## Ru2Al3 [I4/mmm], chlorine atoms randomly occupying aluminum lattice sites, defect-to-lattice-site ratio 6.0:100, corresponding to 10% of the aluminum positions
DFT (PBEsol) results
density ρ: 6.94 g/cc
ΔV/V_0 vs. the defect-free crystal with equal site count (uncertainty ≥ 0.5 percentage points): 1.5 %

## tungsten [Im-3m], sulfur atoms randomly occupying tungsten lattice sites, 12.0 defects per 100 lattice sites
DFT (PBEsol) results
remark: not fully relaxed
density ρ: 17.9 g/cc
ΔV/V_0 vs. the defect-free crystal with equal site count (uncertainty ≥ 0.5 percentage points): -1.2 %

## solid Fe(C4H6O2)(CO)4 (C4H6O2 has SMILES C=CC(=O)OC), crystalline molecular solid, P21/c symmetry, primitive-cell Z = 4
rev-vdW-DF2 results
mass density: 1.746 g/cc
length of the crystallographic unique axis: 5.926 Å

## P21/c Hf0.5Zr0.5O2 co-doped with 3.12% Al on the cation sublattice and 1.56% H on the anion sublattice, stress-free, Zr16Hf15AlO63H SQS supercell, one configuration
r2SCAN+rVV10 results
density ρ: 7.758 g/cc
effective polar optical phonon frequency: 355 cm⁻¹

## ZrO2:Ho (Pca2₁, 12.5% cation-site substitution, 3.12% of O sites vacant for charge balance), stress-free, Zr28Ho4O62 SQS supercell, one configuration
r2SCAN+rVV10 results
remark: a more distorted form of the stress-free polar phase is lower
density ρ: 6.288 g/cc
effective polar optical phonon frequency: 288 cm⁻¹

## Ir [Fm-3m], randomly placed Ru atoms on Ir sites, 5.8 per 100 lattice sites
DFT (PBEsol) results
density ρ: 22.1 g/cc
ΔV/V_0 vs. the defect-free crystal with equal site count (uncertainty ≥ 0.5 percentage points): -0.4 %

## amorphous InSnZnO with metal composition In:Sn:Zn = 3:1:2 in atomic ratio
r2SCAN meta-GGA results
remark: a learned potential made the glass; this method missed its lab check
density: 6.55 g/cm³

## tetragonal HfO2:La,V (P42/nmc, 6.25% La and 6.25% V relative to all cations), stress-free, Hf28La2V2O64 SQS supercell, one configuration
r2SCAN+rVV10 results
remark: the tetragonal cell is distorted, and is tetragonal only on average
density ρ: 9.843 g/cc

## cobalt monosilicide [P2_13], boron atoms randomly occupying silicon lattice sites, defect concentration 24% on the Si sublattice, 12.0 per 100 sites overall, FM starting configuration
DFT (PBEsol) results
density ρ: 6.90 g/cc
ΔV/V_0 vs. the defect-free crystal with equal site count (uncertainty ≥ 0.5 percentage points): -5.4 %

## Ba/Nb co-substituted HfO2 (monoclinic, P21/c) with cation fractions of 6.25% and 12.5%, respectively, stress-free, Hf26Nb4Ba2O64 SQS supercell, one configuration
r2SCAN+rVV10 results
density ρ: 9.347 g/cc
effective polar optical phonon frequency: 319 cm⁻¹

## amorphous solid Ru48Si12O40, from a melt-quench simulation
DFT (PBEsol) results
remark: its elements have begun to separate, so it may depend on the cell's size; not fully relaxed; a learned potential made the glass
density (ρ): 7.34 g/cc

## CuAl2 [I4/mcm], randomly placed Mg atoms on Al sites, 6.2 per 100 lattice sites, or 9% of the Al sites
DFT (PBEsol) results
density ρ: 4.41 g/cc
ΔV/V_0 vs. the defect-free crystal with equal site count (uncertainty ≥ 0.5 percentage points): 1.4 %